Computed values

[r²SCAN and r²SCAN+rVV10] DySBr [Pmmn]: highest polar longitudinal frequency = 345 cm-1
[DFT (r2SCAN)] Li8CeO6 [R-3]: highest polar longitudinal frequency = 725 cm-1